Crystal & Space group & System & Method & Remark & Result \\
\hline
an extra Au atom in amorphous HfSiO4 & - & charge +3, mean over cells' lowest sites & DFT-r2SCAN & a learned potential made the glass & net atomic charge of Au from Bader analysis 1.27 e; total magnetic moment 0.0 Bohr magnetons \\
hafnium carbide & Fm-3m & vacancy-assisted Au migration, on Hf's site, paired with a vacancy of Hf & DFT-r2SCAN & - & QTAIM (Bader) net atomic charge of Au at the saddle point -0.25 e; transition-state gold magnetic moment 0 Bohr magnetons; V$_{rel}$ (saddle point) 4.0 Å³; d$_{min}$(Au-C) at the TS 2.21 Å \\
tungsten carbide & P-6m2 & added Au atom, having taken the site of one C, which it pushed off & DFT-r2SCAN & - & q$_{Bader}$(Au) -0.72 e; Au site moment, m(Au) 0 Bohr magnetons; relaxation volume ΔV$_{rel}$ 22.1 Å³; shortest Au-C interatomic distance 2.02 Å; shortest Au-W interatomic distance 2.37 Å \\
Mo2C & Pbcn & Au migration by the interstitial mechanism, axes a < c < b & DFT-r2SCAN & - & QTAIM charge of Au in the ground-state configuration -1.12 e; m_Au, lowest-energy state 0 Bohr magnetons; defect-induced volume change upon relaxation, lowest-energy state 22.9 Å³; minimum Au-Mo distance in the ground state 2.39 Å \\